Calculated properties

Calculations on polar orthorhombic (Pca21) ZrO2 with Ce on 25% of the cation sites (stress-free, one quasi-random Zr24Ce8O64 cell) with PBEsol (remark: not checked against measurements; the polar phase is strongly distorted) yield a Hill bulk modulus of 196 GPa and a Hill shear modulus of 80 GPa.
Calculations on Pca2₁ Hf0.5Zr0.5O2 with 18.8% Er on cation sites, compensated by vacancies on 4.69% of O sites (stress-free, one quasi-random Hf13Zr13Er6O61 cell) with r2SCAN+rVV10 (remark: not checked against measurements; the polar phase is strongly distorted; a more distorted form of the stress-free polar phase is lower) yield a Hill bulk modulus of 206 GPa and a Hill shear modulus of 90 GPa.
Calculations on zinc-doped ZrO2, monoclinic P21/c polymorph, 6.25% cation-site substitution, 3.12% of O sites vacant as compensation (stress-free, one quasi-random Zr30Zn2O62 cell) with r2SCAN+rVV10 (remark: not checked against measurements) yield a Hill bulk modulus of 175 GPa and a Hill shear modulus of 85 GPa.
Calculations on polar orthorhombic (Pca21) HfO2 with Sc on 12.5% of the cation sites and Ta on 12.5% of the cation sites (stress-free, one quasi-random Hf24Sc4Ta4O64 cell) with PBEsol (remark: not checked against measurements) yield a Hill bulk modulus of 210 GPa and a Hill shear modulus of 110 GPa.